Computed values

compound; symmetry; case; theory; remark; result
monoclinic RbAgS3; C2/c, #15; (001) face, 3.5 Å thick film; HSE; -; theoretical smallest direct gap 3.131 eV
hexagonal CaHgSn; P63mc, #186; (10-10) face, 4.2 Å thick film; BEEF-vdW; -; work function 3.79 eV
orthorhombic Pd3Cu5; Cmmm, #65; neutral Pd-site vacancy (next to 8 Cu and 4 Pd), Cu-rich case, periodic cell with 32 atoms; GGA-PBEsol; -; formation energy 1.28 eV
UB2O6; -; freestanding sheet; GGA-PBEsol; -; "lattice constant a 4.205 Å; lattice constant b 12.59 Å; height between the outermost atoms 3.529 Å"
tetragonal LaAu4; I4/mmm, #139; -; PET-OMat-S (machine-learned potential); without LO-TO splitting; highest zone-center phonon frequency 158 cm-1
hexagonal Hf3Ir3GaGe2; P-62m, #189; (10-10) face, 22.5 Å thick film; r²SCAN; -; "mean distance to the nearest neighbour 2.597 Å; distance between the film's outermost nuclei 21.43 Å; shortest distance between two atoms 2.466 Å"
monoclinic IrNiSe4; C2/m, #12; neutral Ir-site vacancy, 36-atom supercell, referenced to the pure elements; rev-vdW-DF2; doubtful: it includes the strain energy of another functional's geometry; formation energy 1.29 eV
tetragonal Nb3Pd2; I4/mmm, #139; neutral B at an interstitial site, supercell size: 25 atoms; HSEsol; -; density of states within about 0.4 eV of the Fermi level 0.556 states/eV per atom
monoclinic Ti4Nb3; P21/m, #11; neutral Nb-site vacancy (site 1 of 3), supercell size: 28 atoms; vdW-DF3-opt1; -; density of states within about 0.4 eV of the Fermi level 1.517 states/eV per atom
monoclinic Ga4B2N4AsP; Cm, #8; -; HSE; -; "density 5.408 g/cm³; mean distance to the nearest neighbour 1.793 Å; lattice constant a 5.716 Å; lattice constant b 9.322 Å; lattice constant c 5.716 Å; β of the conventional cell 111.2 °"
rhombohedral Au2CuSn; R3m, #160; -; GGA-PBEsol; -; "density of states within about 0.4 eV of the Fermi level 0.348 states/eV per atom; shear modulus (Hill average) 11.14 GPa; Young's modulus (Hill average) 32.32 GPa; elastic constant C11 141.2 GPa; elastic constant C12 108.5 GPa; elastic constant C13 94.47 GPa"
tetragonal V8Au; I4/mmm, #139; (101) face, 11.6 Å thick film; vdW-DF-C09; -; density of states within about 0.2 eV of the Fermi level 1.244 states/eV per atom
rhombohedral BaMoF6; R-3m, #166; -; PET-OMat-S (machine-learned potential); -; lowest optical phonon at the zone centre (negative if imaginary) -54.18 cm⁻¹
orthorhombic CaCu2O3; Pmmn, #59; -; r²SCAN+SOC; -; density of states within about 0.4 eV of the Fermi level 0.275 states/eV per atom
FrIBrCl; R3m; neutral F interstitial, 32-atom cell; HSE; -; largest shift of a host atom 0.379 Å
tetragonal Sc2Zn2Sn; P4/mbm, #127; (100) face, 10.2 Å thick film; HSE; -; work function 3.42 eV
monoclinic FrCdI3; C2/m, #12; (001) face, 12.2 Å thick film; r²SCAN; -; electron affinity 2.60 eV
orthorhombic SrMg4Ga2; Cmmm, #65; (100) face, 4.5 Å thick film; HISS; -; work function 3.03 eV
cubic La2NiGa6; Fm-3m, #225; (110) face, 6.2 Å thick film; HSE; -; density of states within about 0.2 eV of the Fermi level 0.466 states/eV per atom
CaS2O6; -; Na-on-Ca substitution in a sheet, on 1 of 4 sublattice sites; SevenNet-0 (machine-learned potential); -; substitution energy 3.70 eV
Au2CuIn2Sn; R3m; -; GGA-PBEsol; -; density of states within about 0.4 eV of the Fermi level 0.361 states/eV per atom
orthorhombic InGa3P2As2; Pmm2, #25; neutral P-site vacancy (next to 2 Ga and 2 In), supercell size: 32 atoms; mTASK; -; "net spin moment of the cell 1 μB; largest spin moment on one atom 0.111 μB"
Pd6SnTe2; I4mm; -; GGA-PBEsol; -; density of states within about 0.2 eV of the Fermi level 0.395 states/eV per atom
wurtzite GaP; P63mc; Ti substituting for Ga, 1 in 18; MACE-MPA-0 (machine-learned potential); -; substitution energy 0.22 eV